According to HSEsol, Cr2(SO4)3 (chromium(III) sulfate) in R-3 has a calculated band gap of 4.80 eV. In the lab, AlN (F-43m) shows a zone-centre LO phonon of 902 cm⁻¹ (zincblende). At the r2SCAN+D3 level, 3C-aluminum nitride shows a highest zone-centre mode frequency (LO/TO splitting included) of 920 cm-1 and a wavenumber of the LO mode at the zone centre of 920 cm-1.